A neutral Rb self-interstitial in trigonal FeScRbCl$_{6}$ [#149] (supercell size: 27 atoms) was studied in DFT (r2SCAN), where its total spin magnetic moment of the cell equals 11 μB and its largest local spin magnetic moment μ$_{spin}$ equals 3.408 μB. A neutral Ta-on-Sc antisite defect in monoclinic scandium tantalate [#10] (supercell size: 24 atoms) was studied in r2SCAN+rVV10, where its total spin magnetic moment of the cell equals 2 μB and its largest local spin magnetic moment μ$_{spin}$ equals 0.365 μB. La replacing Gd in monoclinic GdP$_{5}$ [#11] (substituted fraction x = 1/6) was studied in DFT (r2SCAN), where its total spin magnetic moment of the cell equals 35 μB and its largest local spin magnetic moment μ$_{spin}$ equals 7.070 μB. Within DFT-PBEsol, a neutral As vacancy in monoclinic NaSeAsS [#9] (supercell size: 32 atoms) (remark: doubtful) is found to have a total spin magnetic moment of the cell of 0.105 μB and a largest local spin magnetic moment μ$_{spin}$ of 0.024 μB. Te replacing In in β-indium monoselenide [#194] (substituted fraction x = 1/16) was studied in HLE17, where its total spin magnetic moment of the cell equals 1 μB and its largest local spin magnetic moment μ$_{spin}$ equals 0.376 μB. Within DFT (LDA), N replacing O (next to 1 Nb) in orthorhombic NbZrO$_{4}$F [#17] (substituted fraction x = 1/16) is found to have a total spin magnetic moment of the cell of 1 μB and a largest local spin magnetic moment μ$_{spin}$ of 0.686 μB. A neutral As interstitial in In3GaAs4 [P-4m2] (32-atom cell) was studied in DFT (r2SCAN) (remark: doubtful: the moment doesn't fit the electron count, so bands are partly filled on this k-mesh), where its total spin magnetic moment of the cell equals 0.706 μB and its largest local spin magnetic moment μ$_{spin}$ equals 0.133 μB. Within DFT (r2SCAN), Al replacing W (site 2 of 2) in monoclinic tungsten(VI) oxide [#14] (substituted fraction x = 1/8) is found to have a total spin magnetic moment of the cell of 3 μB and a largest local spin magnetic moment μ$_{spin}$ of 0.862 μB.